DFT results

When one Al atom on a free-standing trigonal-prismatic (1H) NbS$_{2}$ monolayer lacking one S atom in the upper face and the S atom directly beneath it is calculated with rev-vdW-DF2 (remark: the same calculation in r2SCAN+rVV10 missed its lab check), the adsorption energy at the most stable site, relative to the isolated atom (positive = bound) is 3.89 eV, the transition-state energy for penetration relative to the free atom is -2.21 eV, the energy relative to bulk Al at its deepest site is -0.55 eV, the transition-state energy for passing through the sheet, relative to bulk Al is 1.13 eV, the ΔE at the most stable site, relative to an adatom on the defect-free sheet is -0.07 eV and the relative energy of the pass-through transition state (zero: adatom on pristine sheet) is 1.61 eV.

We ran rev-vdW-DF2 on r2SCAN+rVV10 geometries on Fe adatom on free-standing DV-graphene with 4 rim C atoms exchanged for O (remark: the same calculation in r2SCAN+rVV10 missed its lab check; a lower state that displaces an atom of the sheet isn't counted) and found that its adsorption energy at the most stable site, relative to the isolated atom (positive = bound) is 1.51 eV and its ΔE at the most stable site, relative to an adatom on the defect-free sheet is -0.97 eV.